Simulation summary

a-Zr2Al2O7, reaction Zr-O + HCl → Zr-Cl + H-O of one molecule with one Zr-O bond, one site picked for a low TS, d(Zr–O) = 2.06 Å, CN(attacked Zr) = 7 O, CN(leaving O) = 1 Al + 2 Zr, angles to the bond at O = 101°, 137°; r2SCAN+rVV10 (remark: this method missed its lab check on reaction energies; a learned potential made the glass; other bonds change too; the search is unsure in glasses with a metal; the molecule falls apart with no barrier; the attacked bond doesn't fully break); ΔrG at 25 °C and gas partial pressures of 1 bar each 0.47 eV; ΔrG at 400 °C and gas partial pressures of 1 bar each 1.08 eV; ΔrG at 900 °C and gas partial pressures of 1 bar each 1.88 eV
a-SrTiO3, reaction Ti-O + H2 → Ti-H + H-O of one molecule with one Ti-O bond, attack on Ti with 5 O ligands, at one bond of length 1.79 Å selected for a low TS, leaving O attached to 1 Ti and 3 Sr at 108°, 119° and 131° relative to the bond; r2SCAN+rVV10 (remark: this method missed its lab check on reaction energies; a learned potential made the glass; other bonds change too; the search is unsure in glasses with a metal; reducing the cations instead may be far more favourable; the attacked bond doesn't fully break); ΔrG at 25 °C and gas partial pressures of 1 bar each 0.79 eV; ΔrG at 400 °C and gas partial pressures of 1 bar each 1.30 eV; ΔrG at 900 °C and gas partial pressures of 1 bar each 1.97 eV
amorphous BN with sp² bonding, reaction B-N + HCl → B-Cl + H-N of one molecule with one B-N bond, for one representative 1.47 Å B–N bond, attacked B coordinated by 3 N, leaving N by 3 B, at 110° and 122° to the breaking bond; r2SCAN+rVV10 (remark: this method missed its lab check on reaction energies; the glass is a bond-switching model; the molecule splits at another bond first); ΔrG at 25 °C and gas partial pressures of 1 bar each 0.43 eV; ΔrG at 400 °C and gas partial pressures of 1 bar each 1.00 eV; ΔrG at 900 °C and gas partial pressures of 1 bar each 1.72 eV
a-ZrO2, reaction Zr-O + H2S → Zr-SH + H-O of one molecule with one Zr-O bond, at one 2.01 Å bond picked for a low transition state, with the attacked Zr bonded to 6 O, and the leaving O to 3 Zr at angles of 99° and 151° to the bond; r2SCAN+rVV10 (remark: this method missed its lab check on reaction energies; a learned potential made the glass; other bonds change too; the search is unsure in glasses with a metal; the attacked bond doesn't fully break); ΔrG at 25 °C and gas partial pressures of 1 bar each 0.99 eV; ΔrG at 400 °C and gas partial pressures of 1 bar each 1.67 eV; ΔrG at 900 °C and gas partial pressures of 1 bar each 2.53 eV
a-ZnSnO3, reaction Sn-O + H2O → Sn-OH + H-O of one molecule with one Sn-O bond, at one 2.29 Å Sn–O bond chosen for a low-energy product, with the attacked Sn bonded to 6 O and the leaving O bonded to 2 Zn and 2 Sn at 97°, 102° and 133° to the bond; r2SCAN+rVV10 (remark: this method missed its lab check on reaction energies; a learned potential made the glass; other bonds change too; the search is unsure in glasses with a metal; the attacked bond doesn't fully break); ΔrG at 25 °C and gas partial pressures of 1 bar each 0.12 eV; ΔrG at 400 °C and gas partial pressures of 1 bar each 0.79 eV; ΔrG at 900 °C and gas partial pressures of 1 bar each 1.64 eV
a-WO3, reaction W-O + HBr → W-Br + H-O of one molecule with one W-O bond, site selected for a low-lying product state, W–O distance 1.76 Å, first shell of 5 O for the attacked W and 2 W for the leaving O, W–O–W = 126°; r2SCAN+rVV10 (remark: this method missed its lab check on reaction energies; a learned potential made the glass; its cells are open ones, with large voids; the search is unsure in glasses with a metal; the molecule splits at another bond first); ΔrG at 25 °C and gas partial pressures of 1 bar each -0.68 eV; ΔrG at 400 °C and gas partial pressures of 1 bar each -0.10 eV; ΔrG at 900 °C and gas partial pressures of 1 bar each 0.66 eV
silicon-rich hydrogenated amorphous silicon nitride (SiN:H) with 13% H (modelled as Si52N56H16), reaction Si-H + NH3 → Si-NH2 + H2 of one molecule with one Si-H bond, at one 1.48 Å bond picked as typical, with the attacked Si bonded to H at 1.48, N at 1.75, N at 1.77 and Si at 2.41 Å, and the leaving H to 1 Si; r2SCAN+rVV10 (remark: this method missed its lab check on reaction energies; the glass is a bond-switching model; other bonds change too); Gibbs energy of reaction ΔrG (25 °C, by-product as a free gas, all partial pressures 1 bar) -0.34 eV; Gibbs energy of reaction ΔrG (400 °C, by-product as a free gas, all partial pressures 1 bar) -0.18 eV; Gibbs energy of reaction ΔrG (900 °C, by-product as a free gas, all partial pressures 1 bar) 0.00 eV
SiBCN glass (H atomic fraction 8%, model stoichiometry Si28B24N54C8H10), reaction Si-C + CH3OH → Si-OCH3 + H-C of one molecule with one Si-C bond, at a typical Si–C linkage of 1.9 Å, target Si bonded to 3 N and 1 C, leaving C to 2 B and 2 Si, with Si–C–X angles of 99°, 107° and 119°; r2SCAN+rVV10 (remark: this method missed its lab check on reaction energies; the glass is a bond-switching model; this glass's gap and easiest reactions may be those of defects); ΔrG at 25 °C and gas partial pressures of 1 bar each 4.82 eV; ΔrG at 400 °C and gas partial pressures of 1 bar each 5.62 eV; ΔrG at 900 °C and gas partial pressures of 1 bar each 6.66 eV
a-GeS2, reaction Ge-S + HCl → Ge-Cl + H-S of one molecule with one Ge-S bond, single reaction site picked for a low TS: breaking bond 2.35 Å, first shell of attacked Ge 2 S, first shell of leaving S 2 Ge, angle at leaving atom 83°; r2SCAN+rVV10 (remark: this method missed its lab check on reaction energies; a learned potential made the glass; the attacked bond doesn't fully break); ΔrG at 25 °C and gas partial pressures of 1 bar each -0.28 eV; ΔrG at 400 °C and gas partial pressures of 1 bar each 0.22 eV; ΔrG at 900 °C and gas partial pressures of 1 bar each 0.86 eV
hydrogen-free a-SiOC containing 9 at.% carbon (Si42C10O64 cell), reaction Si-C + HCl → Si-Cl + H-C of one molecule with one Si-C bond, for a single site chosen for its low-energy transition state, bond length 1.88 Å, the Si under attack bound to 2 O and 2 C and the departing C to 4 Si, Si–C–Si angles to the bond 87°, 109° and 139°; r2SCAN+rVV10 (remark: this method missed its lab check on reaction energies; the glass is a bond-switching model); ΔrG at 25 °C and gas partial pressures of 1 bar each 1.41 eV; ΔrG at 400 °C and gas partial pressures of 1 bar each 2.02 eV; ΔrG at 900 °C and gas partial pressures of 1 bar each 2.81 eV
hydrogenated amorphous silicon carbonitride (SiCN:H) with 21% H (modelled as Si46N32C26H28), reaction Si-H + HCl → Si-Cl + H2 of one molecule with one Si-H bond, at one 1.5 Å bond picked as typical, with the attacked Si bonded to H at 1.50, C at 1.82, C at 1.84 and C at 1.88 Å, and the leaving H to 1 Si; r2SCAN+rVV10 (remark: this method missed its lab check on reaction energies; the glass is a bond-switching model; this glass's gap and easiest reactions may be those of defects); Gibbs energy of reaction ΔrG (25 °C, by-product as a free gas, all partial pressures 1 bar) -0.69 eV; Gibbs energy of reaction ΔrG (400 °C, by-product as a free gas, all partial pressures 1 bar) -0.60 eV; Gibbs energy of reaction ΔrG (900 °C, by-product as a free gas, all partial pressures 1 bar) -0.50 eV
porous low-k organosilicate glass (SiCOH) with two methyl groups per three Si atoms (simulated as Si27C18O45H54), reaction Si-CH3 + HBr → Si-Br + CH4 of one molecule with one Si-CH3 bond, at a typical Si–C linkage of 1.84 Å, target Si bonded to 3 O and 1 C, leaving C to 3 H and 1 Si, with Si–C–X angles of 110°, 111° and 112°; r2SCAN+rVV10 (remark: this method missed its lab check on reaction energies; the glass is a bond-switching model); Gibbs energy of reaction ΔrG (25 °C, by-product as a free gas, all partial pressures 1 bar) -0.91 eV; Gibbs energy of reaction ΔrG (400 °C, by-product as a free gas, all partial pressures 1 bar) -0.87 eV; Gibbs energy of reaction ΔrG (900 °C, by-product as a free gas, all partial pressures 1 bar) -0.78 eV
a-InGaZnO4, reaction Ga-O + H2O → Ga-OH + H-O of one molecule with one Ga-O bond, at one 1.84 Å bond picked for a low transition state and for a low product, with the attacked Ga bonded to 4 O, and the leaving O to 2 Ga and 1 Zn at angles of 111° and 123° to the bond; r2SCAN+rVV10 (remark: this method missed its lab check on reaction energies; a learned potential made the glass; other bonds change too; the search is unsure in glasses with a metal; the molecule splits at another bond first; the attacked bond doesn't fully break); ΔrG at 25 °C and gas partial pressures of 1 bar each -0.34 eV; ΔrG at 400 °C and gas partial pressures of 1 bar each 0.27 eV; ΔrG at 900 °C and gas partial pressures of 1 bar each 1.05 eV
a-GeSe, reaction Ge-Se + H2O → Ge-OH + H-Se of one molecule with one Ge-Se bond, at one 2.47 Å bond picked as typical, with the attacked Ge bonded to 2 Se and 2 Ge, and the leaving Se to 3 Ge at angles of 111° and 116° to the bond; r2SCAN+rVV10 (remark: this method missed its lab check on reaction energies; a learned potential made the glass); ΔrG at 25 °C and gas partial pressures of 1 bar each 1.38 eV; ΔrG at 400 °C and gas partial pressures of 1 bar each 1.92 eV; ΔrG at 900 °C and gas partial pressures of 1 bar each 2.58 eV
a-Nb2O5, reaction Nb-O + HF → Nb-F + H-O of one molecule with one Nb-O bond, scission of a representative 1.83 Å bond, with 5 O around the attacked niobium and 2 Nb subtending 136° at the leaving oxygen; r2SCAN+rVV10 (remark: this method missed its lab check on reaction energies; a learned potential made the glass; other bonds change too; the search is unsure in glasses with a metal; the attacked bond doesn't fully break); ΔrG at 25 °C and gas partial pressures of 1 bar each 0.00 eV; ΔrG at 400 °C and gas partial pressures of 1 bar each 0.59 eV; ΔrG at 900 °C and gas partial pressures of 1 bar each 1.35 eV
a-TeO2, reaction Te-O + H2O → Te-OH + H-O of one molecule with one Te-O bond, scission of a representative 1.86 Å bond, with 4 O around the attacked tellurium and 2 Te subtending 156° at the leaving oxygen; r2SCAN+rVV10 (remark: this method missed its lab check on reaction energies; a learned potential made the glass); ΔrG at 25 °C and gas partial pressures of 1 bar each 0.77 eV; ΔrG at 400 °C and gas partial pressures of 1 bar each 1.43 eV; ΔrG at 900 °C and gas partial pressures of 1 bar each 2.27 eV